First-principles data

When Y2Rh3Zn (R-3m) is calculated with PET-MAD-S 1.6 (machine-learned potential), the Hill shear modulus is 54.37 GPa, the polycrystalline Young's modulus (Hill) is 143.5 GPa, the C11 is 220.9 GPa, the C12 is 79.91 GPa, the C13 is 93.39 GPa and the C33 is 221.7 GPa. We ran GGA-PBEsol on KCdSbCl6 (P312) and found that its Hill shear modulus is 5.53 GPa, its polycrystalline Young's modulus (Hill) is 14.74 GPa, its C11 is 30.47 GPa, its C12 is 18.00 GPa and its C13 is 10.32 GPa. We ran MACE-MPA-0 (machine-learned potential) on SrNiGeZn2 (Cmcm) and found that its Hill shear modulus is 25.04 GPa, its polycrystalline Young's modulus (Hill) is 65.67 GPa, its ν (Hill average) is 0.311, its polycrystalline longitudinal sound velocity is 3.907 km/s, its transverse elastic wave velocity in the polycrystal is 2.045 km/s and its θD from elastic constants is 253.5 K. We ran SevenNet-l3i5 (machine-learned potential) on MgYPdRh (F-43m) and found that its Hill shear modulus is 21.75 GPa, its polycrystalline Young's modulus (Hill) is 60.94 GPa, its C11 is 122.3 GPa, its C12 is 92.17 GPa, its C44 is 27.82 GPa and its ν (Hill average) is 0.401. When ordered Ba2Sb0.5P0.5 (Cmcm) is calculated with GGA-PBEsol, the Hill shear modulus is 13.56 GPa, the polycrystalline Young's modulus (Hill) is 34.95 GPa, the Γ-point frequency of the computational cell's topmost phonon branch is 177.5 cm-1, the ν (Hill average) is 0.288, the polycrystalline longitudinal sound velocity is 2.965 km/s and the transverse elastic wave velocity in the polycrystal is 1.617 km/s. We ran PET-MAD-S 1.6 (machine-learned potential) on GaAlBSb3 (Imm2) and found that its Hill shear modulus is 38.36 GPa, its polycrystalline Young's modulus (Hill) is 95.74 GPa, its ν (Hill average) is 0.248, its empirically estimated Vickers hardness is 5.792 GPa, its polycrystalline longitudinal sound velocity is 4.691 km/s and its transverse elastic wave velocity in the polycrystal is 2.716 km/s. We ran GGA-PBEsol on K3Ta2BiO9 (P-3m1) and found that its Hill shear modulus is 109.5 GPa, its polycrystalline Young's modulus (Hill) is 270.1 GPa, its C11 is 307.2 GPa, its C12 is 87.66 GPa and its C13 is 111.2 GPa. When YRuIr (Imma) is calculated with PET-OMAD-S (machine-learned potential), the Hill shear modulus is 64.11 GPa, the polycrystalline Young's modulus (Hill) is 172.5 GPa, the ν (Hill average) is 0.345, the polycrystalline longitudinal sound velocity is 4.712 km/s, the transverse elastic wave velocity in the polycrystal is 2.291 km/s and the θD from elastic constants is 296.2 K.